First-principles data

According to r2SCAN+D3(BJ)-ATM, the neutral point defect C_{i} in ZrCd3 [Pm-3m, no. 221] (Cd-rich case, periodic cell with 32 atoms) has a formation energy of 0.24 eV.
According to SevenNet-l3i5 (machine-learned potential), a neutral Zn vacancy (site 3 of 3) in Cd3HgZn3S7 [R3m] (42-atom cell, from the pure elements) has a formation energy of 3.57 eV.
At the PET-OMat-S (machine-learned potential) level, a neutral Al-on-P antisite (next to 2 Al and 2 B) in GaAl3B2P6 [C2] (36-atom cell, from the pure elements) shows a formation energy of 2.28 eV.
According to HSE06, a neutral Ca vacancy in Ca2Pd4Ga3Sb [P-4m2] (30-atom cell, from the pure elements) (remark: doubtful: it includes the strain energy of another functional's geometry) has a formation energy of 3.18 eV.
At the PET-OMat-S (machine-learned potential) level, the neutral point defect S_{Se} in Mo3S5Se [P3m1, no. 156] (36-site supercell, all Δμ = 0 relative to the elemental phases) (remark: doubtful: it includes the strain energy of another functional's geometry) shows a formation energy of -0.43 eV.
At the HSE06 level, a neutral S-on-Sn antisite in Pb3SnS4 [P-1] (32-atom cell, from the pure elements) (remark: doubtful) shows a formation energy of 1.40 eV.
At the rVV10 level, the neutral point defect V_{Al} in YCu3Al2 [P6/mmm, no. 191] (54-site supercell, all Δμ = 0 relative to the elemental phases) (remark: doubtful: it includes the strain energy of another functional's geometry) shows a formation energy of 1.42 eV.
According to r²SCAN, the neutral point defect As_{i} in TlMnAsI6 [P312, no. 149] (27-site supercell, all Δμ = 0 relative to the elemental phases) has a formation energy of 1.05 eV.